Relaxed structures from a DFT study of these cases:
- C on O's site with added H near the interface of amorphous Al2O3 on amorphous InGaZnO4
- C on O's site near the interface of amorphous Al2O3 on amorphous InGaZnO4

They can include metastable forms and reference structures, such as a clean host or a free molecule. Learned potentials proposed many of the starting structures, and made any amorphous part.

A periodic cell (Al52CGa20In20O157Zn20, charge +3, net moment 1 μB), relaxed in HSE06:
270
Lattice="11 0 0 0 11 0 0 0 25.6374" pbc="T T T"
O 0.131 9.977 0.232
Ga 6.945 5.47 0.328
O 7.425 9.193 0.328
In 2.604 3.893 0.564
Zn 3.518 0.69 0.68
Zn 6.42 10.648 0.88
Ga 8.114 2.938 1.042
O 1.604 7.957 1.045
In 3.74 8.108 0.955
In 9.335 8.994 1.051
O 6.204 2.906 1.246
In 0.387 6.303 1.231
O 8.364 4.76 1.331
O 4.2 5.297 1.482
C 5.426 5.491 1.653
O 0.566 0.874 1.802
O 3.153 2.256 1.791
Zn 0.195 2.85 1.817
O 3.289 10.068 1.757
Zn 1.391 9.877 1.853
O 9.394 2.234 2.09
O 1.065 4.522 2.162
O 9.773 7.327 2.385
O 5.679 0.159 2.555
O 8.769 10.38 2.587
Ga 5.748 1.981 2.716
O 5.927 5.507 2.841
Ga 10.263 0.348 3.049
Zn 8.603 5.717 3.072
O 4.42 7.821 3.062
O 0.33 9.692 3.485
Ga 2.815 2.002 3.585
O 1.095 6.694 3.554
In 4.213 9.947 3.706
O 7.195 1.929 3.848
Ga 10.745 7.939 3.897
O 4.592 2.618 4.004
Zn 8.906 2.705 3.968
Ga 1.311 4.865 4.054
Zn 2.928 7.116 4.126
O 1.424 2.976 4.215
Zn 4.88 4.627 4.243
In 7.435 10.849 4.343
O 2.849 0.403 4.435
O 9.45 4.457 4.374
In 6.021 7.438 4.452
O 10.126 1.266 4.652
O 3.123 5.189 4.675
O 7.888 6.703 4.677
O 5.968 9.455 4.719
O 2.917 8.772 5.115
Zn 1.469 10.09 5.053
O 6.258 4.161 5.516
Ga 5.714 2.395 5.656
Zn 0.143 2.867 5.724
O 10.602 8.012 5.668
O 8.748 10.053 5.746
O 0.84 4.91 5.943
In 8.262 5.012 5.989
O 6.664 0.934 6.096
O 5.054 6.779 6.177
O 4.119 2.419 6.64
In 2.739 4.152 6.583
In 9.822 0.484 6.774
Zn 0.283 6.552 6.764
In 8.802 8.294 6.839
O 0.854 10.696 6.783
In 3.863 8.283 6.947
Zn 2.798 0.911 7.012
O 9.714 2.589 7.087
O 1.503 2.537 7.181
O 4.177 10.365 7.297
O 9.348 6.293 7.351
Zn 5.67 5.428 7.509
O 1.778 7.658 7.601
O 7.417 4.436 7.809
In 6.432 10.796 7.784
O 7.029 8.761 7.852
Ga 0.884 9.274 7.962
O 4.016 4.542 8.131
O 8.456 0.393 8.406
O 10.17 8.875 8.492
In 8.059 2.555 8.553
Ga 4.383 2.707 8.616
O 6.052 1.903 8.678
In 0.239 3.033 8.819
Zn 8.505 5.53 9.049
O 4.206 8.308 9.042
O 3.32 1.148 9.064
Ga 3.89 10.211 9.195
O 10.946 1.057 9.415
O 5.954 6.102 9.371
O 1.988 9.738 9.391
O 9.456 3.847 9.626
Zn 2.275 7.584 9.602
In 6.288 8.151 9.708
O 5.672 10.404 9.846
Zn 1.66 0.545 10.038
O 1.688 3.905 9.987
Ga 9.985 7.922 10.105
O 8.329 7.08 10.23
In 9.379 0.212 10.434
O 4.499 3.404 10.439
Ga 4.684 5.269 10.394
O 0.481 6.928 10.352
Zn 6.043 1.336 10.6
O 7.968 1.73 10.659
O 3.198 6.392 10.79
Ga 2.827 3.024 11.228
O 9.737 9.371 11.258
In 1.191 5.351 11.573
O 2.17 1.385 11.653
In 9.191 3.051 11.684
O 3.4 9.335 11.849
Zn 7.492 6.335 11.975
Ga 4.211 7.5 12.004
O 5.901 8.459 11.959
O 5.402 5.921 12.066
O 0.036 3.615 12.223
O 5.173 1.219 12.283
O 8.095 4.605 12.415
Zn 4.988 10.327 12.392
O 10.09 1.036 12.479
O 2.768 4.231 12.581
Ga 0.901 1.219 12.942
Ga 9.799 8.921 13.049
O 8.295 7.768 13.232
O 0.546 8.281 13.342
Ga 2.277 9.12 13.312
Zn 4.317 4.873 13.44
O 3.223 7.353 13.518
O 0.469 5.626 13.552
Ga 5.896 2.027 13.719
O 7.751 2.171 13.73
Ga 6.68 8.457 13.762
O 1.492 10.741 13.875
O 5.85 3.832 14.036
Al 0.112 3.964 14.014
Al 7.729 4.032 14.035
O 6.249 10.2 14.072
O 0.867 2.366 14.329
O 9.507 10.043 14.46
Al 0.633 6.983 14.562
In 9.333 1.173 14.704
O 9.457 3.695 14.742
O 7.45 5.543 15.014
O 3.044 9.229 15.129
O 5.72 7.594 15.194
Al 3.576 7.494 15.32
O 5.351 1.454 15.438
O 4.088 5.686 15.358
O 10.182 7.334 15.477
Al 1.874 10.453 15.622
O 1.917 6.748 15.699
Al 6.242 10.943 15.672
Al 5.797 5.658 15.774
O 3.076 3.383 15.864
O 0.683 4.248 15.891
Al 8.652 6.547 15.909
Al 9.775 9.056 15.906
Al 1.416 2.499 16.064
Al 2.405 5.034 16.072
O 7.915 0.309 16.174
O 2.258 0.983 16.327
O 8.158 8.297 16.258
O 0.375 9.718 16.365
O 10.586 1.908 16.538
Al 4.592 2.741 16.463
Al 9.924 3.643 16.576
O 5.763 4.083 16.79
Al 6.481 8.224 16.838
O 5.522 9.776 16.777
O 9.041 5.205 16.998
O 8.179 2.851 17.092
O 3.895 7.671 17.247
O 6.698 6.381 17.284
Al 7.411 4.384 17.401
Al 8.045 1.215 17.677
O 2.634 10.144 17.743
O 2.358 5.25 17.834
Al 4.122 9.33 17.75
O 4.285 1.876 18.018
O 1.605 2.623 18.081
Al 0.879 9.591 18.073
Al 2.576 1.036 18.172
Al 2.673 6.891 18.315
O 10.447 3.676 18.426
O 1.249 7.907 18.541
O 6.64 0.606 18.58
Al 10.913 1.899 18.6
O 6.744 8.497 18.632
O 10.162 9.17 18.677
O 0.778 0.241 18.806
O 9.337 0.97 18.829
Al 1.34 4.285 18.922
Al 7.288 6.825 18.967
O 7.661 4.647 19.136
O 9.019 6.753 19.128
Al 9.536 4.987 19.277
Al 10.635 7.5 19.338
Al 5.385 1.625 19.355
O 4.523 9.402 19.523
O 0.274 5.701 19.589
Al 6.398 9.98 19.688
Al 9.53 10.447 19.711
O 3.535 6.723 19.823
O 2.931 0.824 20.015
O 6.074 6.307 20.169
O 0.551 2.129 20.398
O 6.023 2.905 20.467
O 2.322 4.317 20.51
Al 6.575 4.617 20.521
Al 4.922 7.692 20.519
O 8.018 10.122 20.494
Al 1.173 0.367 20.608
O 5.49 0.456 20.721
Al 3.751 10.5 20.855
O 9.601 4.617 21
O 2.102 9.617 20.992
O 10.67 7.68 21.09
O 10.501 10.591 21.136
Al 3.068 5.861 21.343
O 6.09 8.846 21.257
Al 1.504 3.087 21.503
Al 10.962 5.79 21.607
Al 6.618 1.661 21.809
Al 1.173 8.308 21.78
O 1.602 6.57 22.043
O 4.025 7.426 22.036
Al 7.458 9.539 22.064
O 7.153 4.954 22.17
O 8.172 2.424 22.289
O 1.175 0.665 22.423
O 4.386 4.844 22.433
Al 8.817 4.281 22.514
O 2.797 2.438 22.568
O 0.661 4.128 22.61
O 3.909 10.836 22.703
O 7.007 0.102 22.829
Al 10.829 10.665 22.841
O 9.784 5.879 23.068
O 5.52 2.125 23.18
Al 4.145 3.267 23.154
Al 2.595 0.831 23.308
Al 5.877 5.391 23.297
O 8.174 8.496 23.307
O 0.505 9.088 23.298
Al 4.267 8.075 23.606
Al 5.42 0.021 23.655
Al 8.83 1.91 23.853
Al 9.242 7.186 24.003
O 10.092 0.668 24.123
O 9.486 3.559 24.078
O 5.559 6.894 24.139
O 5.5 9.295 24.093
Al 0.198 3.998 24.286
O 2.808 8.349 24.514
O 6.388 4.309 24.616
Al 6.844 8.191 24.591
O 2.135 0.509 24.947
O 4.048 3.197 24.906
Al 1.034 8.585 24.965
Al 5.848 2.559 25.084
O 7.887 6.784 25.103
O 7.675 1.915 25.18
O 1.163 5.163 25.246
O 5.265 0.734 25.311
O 10.436 7.6 25.256
O 0.619 2.635 25.438
Al 0.457 0.801 25.542

A periodic cell (Al52CGa20In20O157Zn20, charge +2), relaxed in HSE06:
270
Lattice="11 0 0 0 11 0 0 0 25.6374" pbc="T T T"
O 0.11 9.982 0.231
Ga 6.925 5.472 0.305
O 7.435 9.191 0.279
In 2.623 3.92 0.586
Zn 3.467 0.712 0.702
Zn 6.019 10.253 0.929
Ga 8.088 2.934 1.042
O 1.708 8.005 0.999
In 3.924 8.321 0.989
In 9.309 9.023 1.043
In 0.462 6.366 1.221
O 6.179 2.874 1.253
O 8.326 4.755 1.33
O 4.199 5.292 1.506
C 5.425 5.51 1.647
O 0.529 0.891 1.799
O 3.118 2.273 1.821
Zn 0.182 2.87 1.807
Zn 1.354 9.844 1.851
O 3.198 10.234 1.971
O 9.372 2.247 2.097
O 1.05 4.551 2.159
O 9.776 7.344 2.376
O 5.699 0.087 2.65
O 8.766 10.359 2.632
Ga 5.745 1.917 2.701
O 5.939 5.549 2.831
Ga 10.241 0.363 3.046
Zn 8.591 5.744 3.048
O 4.418 7.857 3.188
O 0.311 9.705 3.502
Ga 2.81 1.999 3.617
O 1.091 6.718 3.553
In 4.173 9.973 3.849
O 7.168 1.948 3.872
Ga 10.72 7.951 3.897
O 4.6 2.608 3.988
Zn 8.889 2.723 3.963
Ga 1.304 4.879 4.046
Zn 2.909 7.138 4.146
O 1.404 2.989 4.196
Zn 4.873 4.628 4.187
In 7.406 10.836 4.33
O 9.43 4.482 4.358
In 6.013 7.466 4.506
O 2.837 0.486 4.656
O 10.112 1.284 4.654
O 3.122 5.189 4.67
O 7.894 6.75 4.691
O 5.934 9.483 4.872
Zn 1.404 10.101 5.077
O 2.849 8.789 5.181
O 6.262 4.21 5.481
Ga 5.777 2.425 5.613
Zn 0.163 2.855 5.72
O 10.598 8.01 5.673
O 8.726 10.042 5.736
O 0.843 4.918 5.942
In 8.255 5.037 5.974
O 6.736 0.986 6.129
O 5.037 6.781 6.219
O 4.186 2.466 6.631
In 2.759 4.173 6.576
In 9.783 0.489 6.744
Zn 0.282 6.554 6.769
In 8.795 8.291 6.831
O 0.785 10.695 6.801
Zn 2.879 0.93 6.864
In 3.845 8.282 6.973
O 9.737 2.593 7.096
O 1.541 2.542 7.161
O 4.212 10.37 7.292
O 9.343 6.292 7.355
Zn 5.67 5.421 7.507
O 1.759 7.659 7.631
O 7.413 4.427 7.793
In 6.435 10.794 7.768
O 7.04 8.767 7.871
Ga 0.862 9.282 7.97
O 4.011 4.554 8.157
O 8.461 0.392 8.412
In 8.062 2.551 8.545
O 10.152 8.867 8.506
Ga 4.391 2.705 8.604
O 6.06 1.903 8.698
In 0.247 3.037 8.788
O 3.325 1.154 9.034
Zn 8.492 5.526 9.041
O 4.198 8.327 9.06
Ga 3.892 10.24 9.181
O 5.957 6.106 9.369
O 1.985 9.752 9.385
O 10.942 1.092 9.459
O 9.457 3.851 9.615
Zn 2.264 7.616 9.624
In 6.282 8.157 9.71
O 5.671 10.41 9.857
Zn 1.671 0.572 10.005
O 1.683 3.907 9.981
Ga 9.973 7.915 10.11
O 8.323 7.068 10.238
In 9.377 0.205 10.429
O 4.498 3.401 10.439
Ga 4.668 5.268 10.365
O 0.477 6.941 10.376
Zn 6.048 1.343 10.605
O 7.978 1.726 10.668
O 3.192 6.394 10.784
Ga 2.825 3.025 11.219
O 9.729 9.369 11.264
O 2.18 1.38 11.645
In 1.194 5.352 11.569
In 9.21 3.054 11.664
O 3.4 9.325 11.853
Zn 7.482 6.318 11.966
Ga 4.211 7.493 12
O 5.902 8.454 11.959
O 5.399 5.915 12.051
O 0.046 3.617 12.218
O 5.175 1.216 12.288
O 8.098 4.591 12.408
Zn 4.995 10.323 12.37
O 10.098 1.04 12.506
O 2.769 4.231 12.575
Ga 0.916 1.215 12.942
Ga 9.801 8.909 13.05
O 8.297 7.754 13.228
O 0.55 8.278 13.348
Ga 2.282 9.115 13.316
Zn 4.321 4.87 13.426
O 3.228 7.341 13.517
O 0.474 5.624 13.552
Ga 5.894 2.026 13.723
O 7.745 2.163 13.744
Ga 6.686 8.451 13.756
O 1.502 10.738 13.881
O 5.852 3.834 14.037
Al 0.127 3.96 14.009
Al 7.741 4.019 14.029
O 6.256 10.194 14.066
O 0.911 2.378 14.315
O 9.508 10.029 14.458
Al 0.639 6.978 14.566
In 9.339 1.162 14.691
O 9.471 3.686 14.73
O 7.461 5.534 15.002
O 3.051 9.219 15.126
O 5.724 7.584 15.184
Al 3.587 7.484 15.316
O 5.354 1.447 15.44
O 4.096 5.677 15.355
O 10.188 7.326 15.481
Al 1.886 10.446 15.63
O 1.926 6.741 15.698
Al 6.25 10.936 15.666
Al 5.807 5.637 15.761
O 3.087 3.377 15.867
O 0.692 4.244 15.89
Al 8.654 6.539 15.907
Al 9.779 9.05 15.906
Al 1.427 2.494 16.059
Al 2.414 5.027 16.07
O 7.923 0.297 16.168
O 8.16 8.29 16.247
O 2.27 0.98 16.326
O 0.379 9.714 16.361
O 10.597 1.899 16.516
Al 4.598 2.731 16.469
Al 9.934 3.632 16.567
O 5.774 4.071 16.789
Al 6.481 8.215 16.825
O 5.523 9.768 16.765
O 9.049 5.192 16.986
O 8.187 2.84 17.077
O 3.906 7.663 17.241
O 6.715 6.369 17.27
Al 7.424 4.373 17.4
Al 8.053 1.206 17.668
Al 4.127 9.323 17.747
O 2.637 10.133 17.724
O 2.372 5.242 17.831
O 4.29 1.869 18.022
O 1.611 2.618 18.077
Al 0.882 9.586 18.069
Al 2.579 1.028 18.174
Al 2.68 6.885 18.31
O 10.447 3.661 18.419
O 1.255 7.9 18.522
O 6.647 0.602 18.568
Al 10.922 1.892 18.607
O 6.752 8.491 18.612
O 10.167 9.164 18.672
O 0.792 0.238 18.8
O 9.347 0.959 18.816
Al 1.355 4.279 18.922
Al 7.301 6.824 18.955
O 7.679 4.627 19.133
O 9.032 6.745 19.114
Al 9.549 4.979 19.276
Al 10.65 7.493 19.334
Al 5.397 1.616 19.354
O 4.522 9.398 19.512
O 0.286 5.69 19.573
Al 6.402 9.968 19.685
Al 9.525 10.438 19.706
O 3.538 6.715 19.816
O 2.932 0.812 20.011
O 6.082 6.29 20.139
O 0.561 2.125 20.398
O 6.032 2.899 20.464
O 2.333 4.308 20.506
Al 6.591 4.609 20.519
Al 4.933 7.671 20.509
O 8.019 10.117 20.494
Al 1.178 0.357 20.613
O 5.495 0.446 20.71
Al 3.757 10.496 20.86
O 9.61 4.625 20.998
O 2.109 9.606 21.003
O 10.696 7.673 21.078
O 10.501 10.607 21.119
O 6.105 8.83 21.214
Al 3.086 5.852 21.348
Al 1.513 3.083 21.508
Al 10.979 5.792 21.609
Al 6.625 1.662 21.815
Al 1.18 8.308 21.819
O 1.618 6.564 22.038
O 4.08 7.364 22.032
Al 7.44 9.532 22.072
O 7.153 4.967 22.17
O 8.173 2.446 22.281
O 1.173 0.647 22.427
O 4.383 4.812 22.436
Al 8.823 4.305 22.517
O 2.791 2.426 22.579
O 0.671 4.131 22.608
O 3.914 10.852 22.692
O 7.019 0.115 22.812
Al 10.799 10.676 22.832
O 9.804 5.893 23.059
O 5.517 2.104 23.189
Al 4.142 3.245 23.177
Al 2.59 0.814 23.32
Al 5.863 5.384 23.299
O 8.189 8.483 23.286
O 0.411 9.086 23.287
Al 4.253 8.057 23.605
Al 5.429 0.017 23.651
Al 8.827 1.935 23.849
O 5.55 9.27 23.949
Al 9.27 7.2 24.004
O 10.08 0.688 24.115
O 9.496 3.58 24.068
O 5.545 6.873 24.164
Al 0.212 4.006 24.29
O 2.731 8.395 24.331
O 6.352 4.293 24.614
Al 6.847 8.169 24.567
O 4.034 3.153 24.926
Al 1.054 8.606 24.937
O 2.113 0.497 24.956
Al 5.842 2.517 25.098
O 7.896 6.757 25.064
O 7.665 1.956 25.156
O 1.192 5.163 25.243
O 5.228 0.682 25.322
O 10.465 7.594 25.267
O 0.605 2.639 25.438
Al 0.434 0.806 25.547

A periodic cell (Al52CGa20In20O157Zn20, charge +2), relaxed in HSE06:
270
Lattice="11 0 0 0 11 0 0 0 25.6374" pbc="T T T"
O 0.188 9.962 0.189
Ga 8.308 3.442 0.271
O 7.468 9.228 0.269
In 2.422 3.671 0.353
Zn 6.673 10.947 0.617
Zn 3.579 0.601 0.68
In 3.71 8.01 0.925
C 4.533 6.003 0.96
O 1.566 7.895 1.005
In 9.353 8.971 1.077
O 8.152 5.049 1.226
O 3.533 5.325 1.232
O 5.938 3.151 1.254
Ga 6.294 5.069 1.267
In 0.381 6.249 1.31
O 9.188 2.556 1.619
O 3.333 9.937 1.638
O 0.468 0.885 1.742
O 3.061 2.205 1.682
Zn 0.044 2.811 1.756
Zn 1.439 9.837 1.801
O 5.63 0.248 2.216
O 0.907 4.42 2.235
O 9.793 7.329 2.459
Ga 5.887 1.991 2.633
O 8.877 10.36 2.614
O 4.499 7.829 3.04
Ga 10.405 0.231 3.119
O 6.405 5.633 3.137
Zn 8.495 5.758 3.084
Ga 2.946 1.991 3.499
Zn 8.879 2.795 3.537
O 1.208 6.685 3.505
O 0.465 9.658 3.492
In 4.405 9.931 3.548
O 7.252 1.861 3.825
O 4.699 2.614 3.931
Ga 10.854 7.894 3.929
Ga 1.414 4.831 4.001
Zn 3.05 7.106 4.143
O 2.961 0.313 4.182
Zn 5.089 4.66 4.197
O 9.326 4.475 4.311
O 10.142 1.457 4.416
O 1.723 2.968 4.397
In 6.147 7.408 4.407
O 6.198 9.47 4.487
In 7.677 10.891 4.467
O 3.26 5.177 4.55
Zn 1.673 10.07 5.03
O 8.041 6.926 5.091
O 3.076 8.754 5.133
Ga 5.725 2.313 5.616
Zn 0.113 2.754 5.643
O 6.263 4.081 5.64
O 10.764 8 5.702
O 0.865 4.857 5.84
O 9.003 10.128 5.856
In 8.31 4.989 6.021
O 6.697 0.88 6.117
O 5.148 6.768 6.15
In 2.764 3.962 6.362
O 4.108 2.243 6.577
In 8.827 8.2 6.72
Zn 0.368 6.462 6.756
O 1.022 10.644 6.777
In 3.957 8.221 6.968
Zn 2.766 0.833 7.101
O 9.731 2.498 7.125
In 9.978 0.391 7.164
O 1.467 2.478 7.176
O 9.504 6.229 7.416
O 4.237 10.309 7.357
Zn 5.666 5.331 7.458
O 1.867 7.561 7.614
O 7.091 8.758 7.846
In 6.422 10.773 7.823
O 7.483 4.453 7.856
Ga 0.96 9.161 7.898
O 3.974 4.443 7.973
O 8.389 0.368 8.546
O 10.224 8.894 8.454
In 8.043 2.554 8.562
Ga 4.353 2.679 8.551
O 6.032 1.897 8.659
In 0.246 3.024 8.793
O 3.307 1.121 9.091
Zn 8.621 5.516 9.063
O 4.243 8.257 9.083
Ga 3.899 10.149 9.244
O 10.908 0.961 9.291
O 5.914 6.045 9.343
O 2.003 9.683 9.379
Zn 2.284 7.516 9.608
O 9.483 3.803 9.662
In 6.328 8.083 9.664
O 5.66 10.391 9.916
Zn 1.623 0.484 10.014
O 1.634 3.89 10.029
Ga 10.004 7.949 10.075
O 8.344 7.08 10.226
O 4.473 3.392 10.389
Ga 4.698 5.247 10.431
O 0.477 6.928 10.396
In 9.343 0.242 10.511
Zn 6 1.371 10.577
O 7.92 1.778 10.703
O 3.194 6.356 10.824
Ga 2.819 3 11.2
O 9.749 9.37 11.27
O 2.083 1.386 11.617
In 1.183 5.331 11.625
In 9.141 3.082 11.722
O 3.407 9.329 11.843
Zn 7.503 6.375 11.994
Ga 4.215 7.488 12.013
O 5.911 8.424 11.989
O 5.403 5.899 12.087
O 5.183 1.221 12.284
O 10.956 3.673 12.311
Zn 5.041 10.312 12.315
O 10.075 1.024 12.433
O 8.09 4.655 12.483
O 2.783 4.182 12.577
Ga 0.862 1.232 12.951
Ga 9.795 8.934 13.066
O 8.295 7.796 13.254
Ga 2.28 9.121 13.308
O 0.528 8.289 13.416
Zn 4.317 4.843 13.461
O 3.218 7.363 13.528
O 0.552 5.622 13.641
Ga 5.946 2.017 13.703
O 7.809 2.205 13.776
Ga 6.673 8.461 13.798
O 1.482 10.749 13.861
O 5.86 3.815 14.055
Al 0.026 4.007 14.101
Al 7.709 4.093 14.104
O 6.257 10.214 14.074
O 0.695 2.35 14.366
O 9.493 10.034 14.511
Al 0.624 6.996 14.638
In 9.31 1.14 14.798
O 9.388 3.837 14.88
O 7.425 5.605 15.079
O 3.045 9.243 15.12
O 5.708 7.627 15.241
O 4.09 5.706 15.349
Al 3.59 7.516 15.327
O 5.327 1.47 15.397
O 10.164 7.282 15.569
Al 1.866 10.453 15.611
Al 6.19 10.953 15.674
O 3.029 3.39 15.773
Al 5.785 5.728 15.846
O 1.931 6.777 15.759
O 0.65 4.259 15.986
Al 8.616 6.532 16.049
Al 9.778 9.024 15.951
Al 1.35 2.521 16.065
Al 2.418 5.045 16.06
O 7.833 0.347 16.229
O 2.181 1.004 16.284
O 8.158 8.301 16.334
Al 4.573 2.792 16.388
O 0.383 9.702 16.372
O 10.467 1.904 16.556
Al 9.771 3.619 16.688
O 5.701 4.143 16.805
O 5.504 9.785 16.789
Al 6.48 8.25 16.917
O 8.926 5.205 17.211
O 8.043 2.872 17.264
O 3.918 7.681 17.278
O 6.644 6.423 17.377
Al 7.252 4.395 17.626
O 2.659 10.191 17.69
Al 7.884 1.206 17.772
O 2.467 5.209 17.832
Al 4.122 9.344 17.778
O 4.238 1.958 17.901
O 1.513 2.612 18.035
Al 2.588 1.076 18.103
Al 0.924 9.601 18.076
Al 2.678 6.879 18.297
O 10.316 3.583 18.498
O 6.456 0.603 18.639
Al 10.841 1.837 18.59
O 1.34 7.967 18.562
Al 1.159 4.313 18.699
O 6.708 8.536 18.693
O 10.201 9.144 18.678
O 0.815 0.241 18.811
O 9.274 0.877 18.805
O 0.149 5.77 19.031
Al 7.208 6.843 19.132
Al 9.454 5.09 19.233
O 7.459 4.798 19.344
O 8.941 6.871 19.325
Al 10.681 7.48 19.323
Al 5.056 1.569 19.436
O 4.493 9.415 19.562
Al 6.345 10.019 19.726
Al 9.477 10.371 19.696
O 3.285 0.915 19.874
O 3.441 6.735 19.901
O 5.938 6.466 20.33
O 0.442 1.986 20.399
O 5.89 2.92 20.422
O 1.957 4.243 20.371
O 7.972 10.139 20.48
Al 0.985 0.279 20.642
Al 4.788 7.819 20.618
Al 6.178 4.734 20.776
O 5.576 0.437 20.863
O 2.01 9.787 20.859
Al 3.708 10.49 20.902
O 9.741 4.74 20.97
Al 2.962 5.523 21.088
O 0.04 7.522 21.064
O 10.4 10.497 21.168
O 6.061 8.895 21.371
Al 1.323 2.998 21.479
Al 6.615 1.773 21.658
O 4.427 4.74 21.815
Al 0.058 5.778 21.783
Al 1.614 8.197 21.765
O 3.602 8.225 21.945
O 1.8 6.326 22.143
Al 7.465 9.645 22.07
O 8.221 2.449 22.17
O 7.186 4.965 22.291
O 1.101 0.65 22.449
Al 8.846 4.213 22.407
O 2.754 2.506 22.469
O 0.481 3.973 22.643
O 3.852 10.942 22.706
O 7.191 0.261 22.918
Al 4.186 3.372 22.909
Al 10.832 10.505 22.861
O 5.535 2.193 23.062
O 9.878 5.837 23.162
O 8.318 8.666 23.249
O 0.668 8.971 23.246
Al 2.54 0.935 23.304
Al 4.267 8.333 23.543
Al 5.418 0.223 23.55
Al 8.527 1.544 23.706
Al 6.607 5.685 23.815
O 5.478 7.052 23.894
Al 9.277 7.247 23.935
O 9.988 0.543 24.077
O 5.57 9.485 24.052
O 9.273 3.513 24.197
Al 0.009 3.999 24.306
Al 6.879 8.306 24.481
O 2.89 8.457 24.604
O 4.029 3.427 24.673
O 7.765 6.734 24.667
O 6.543 4.295 24.849
O 2.122 0.607 24.947
Al 1.058 8.55 24.967
O 7.501 1.833 25.148
Al 5.722 2.672 25.075
O 5.16 0.887 25.195
O 0.545 2.605 25.344
O 0.972 5.118 25.273
O 10.366 7.637 25.269
Al 0.409 0.774 25.506
